First-principles data

MoFe₂B₄ (space group No. 71) | r²SCAN | ε″ (interband, 3 eV) 17 | ε″ (interband, 5 eV) 10
Mo₂Ni₆P₃ (space group No. 59) | r²SCAN | ε″ (interband, 0.5 eV) 85 | ε″ (interband, 0.75 eV) 57 | ε″ (interband, 1 eV) 48 | ε″ (interband, 1.25 eV) 36 | ε″ (interband, 1.5 eV) 29 | ε″ (interband, 2 eV) 23
Zr₂RuPt₅ (space group No. 55) | r²SCAN | ε″ (interband, 3 eV) 32 | ε″ (interband, 5 eV) 11
Ca2PdPtZn (space group Imm2) | r²SCAN | ε″ (interband, 0.5 eV) 31 | ε″ (interband, 0.75 eV) 24 | ε″ (interband, 1 eV) 24 | ε″ (interband, 1.25 eV) 14 | ε″ (interband, 1.5 eV) 12 | ε″ (interband, 2 eV) 10
Y6RuZn5 (space group Cmmm) | r²SCAN | ε″ (interband, 3 eV) 12 | ε″ (interband, 5 eV) 5.7
LaNiPtAl₂ (space group No. 129) | r²SCAN | ε″ (interband, 3 eV) 8.2 | ε″ (interband, 5 eV) 6.2
Ta3VC2As2 (space group P3m1) | r²SCAN | ε″ (interband, 0.5 eV) 31 | ε″ (interband, 0.75 eV) 39 | ε″ (interband, 1 eV) 39 | ε″ (interband, 1.25 eV) 31 | ε″ (interband, 1.5 eV) 26 | ε″ (interband, 2 eV) 22
Y₂Pd₉Ag (space group No. 123) | r²SCAN | ε″ (interband, 0.5 eV) 55 | ε″ (interband, 0.75 eV) 30 | ε″ (interband, 1 eV) 25 | ε″ (interband, 1.25 eV) 20 | ε″ (interband, 1.5 eV) 19 | ε″ (interband, 2 eV) 16
Zr₅AgSn₃ (space group No. 193) | r²SCAN | ε″ (interband, 3 eV) 13 | ε″ (interband, 5 eV) 12
ZrZnAl (space group No. 194) | r²SCAN | ε″ (interband, 3 eV) 13 | ε″ (interband, 5 eV) 12
MgZr₄Rh (space group No. 123) | r²SCAN | ε″ (interband, 3 eV) 14 | ε″ (interband, 5 eV) 8.7
Sr₂Au₃Sn₆ (space group No. 189) | r²SCAN | ε″ (interband, 3 eV) 18 | ε″ (interband, 5 eV) 3.7